Calculated properties

monoclinic HfO2, vacancy–hydrogen defect pair (V_Hf–H_i), charge -3, atom: O with 1 H at 0.99 Å and 2 Hf at 2.07 to 2.15 Å, 1.0 Å from the defect | HSE06 ΔSCF on r2SCAN geometries (remark: such values missed their lab check) | O 1s core-level shift relative to the same site in the perfect crystal 0.49 eV | O 1s binding energy minus its site-averaged value in the defect-free lattice 0.23 eV
GaInO4Zn (space group P2/m), aluminum–oxygen defect pair (Al_Ga–O_i), Ga and Zn ordered in rows, charge 0, on the O site with 1 Ga at 1.94 Å and 3 In at 2.21 to 2.23 Å, atom: O with 1 O at 1.45 Å, 1 Al at 1.83 Å and 1 In at 2.19 Å, part of the defect | HSE06 ΔSCF on r2SCAN geometries (remark: such values missed their lab check) | O 1s binding energy minus its site-averaged value in the defect-free lattice 1.83 eV
amorphous In-Ga-Zn oxide (In:Ga:Zn = 4:2:3), O atom (neighbours Ga at 1.86 Å (which has 4 O), Ga at 1.90 Å (4 O), In at 2.18 Å (5 O); 2.46 Å from the defect) at an O vacancy (charge 0; the missing O was bonded to 3 In; nearest metals In at 1.6 Å, In at 2.0 Å, In at 2.2 Å, Ga at 3.0 Å and Zn at 3.2 Å) | r2SCAN ΔSCF (remark: not checked against measurements; a learned potential made the glass) | O 1s core-level shift (CLS) from the mean O binding energy in the pristine film 0.36 eV
amorphous In-Ga-Zn-O (In:Ga:Zn = 10:1:1), O atom (neighbours In at 2.11 Å (which has 5 O), In at 2.23 Å (4 O), In at 2.25 Å (5 O), In at 2.34 Å (5 O); 2.09 Å from the defect) at an O vacancy (charge +2; the missing O was bonded to 4 In; nearest metals In at 2.1 Å, In at 2.3 Å, In at 2.7 Å, In at 2.9 Å and In at 3.2 Å) | r2SCAN ΔSCF (remark: not checked against measurements; a learned potential made the glass; without the cell's charged background, about 0.2 eV higher per unit of positive charge) | O 1s core-level shift (CLS) from the mean O binding energy in the pristine film 0.63 eV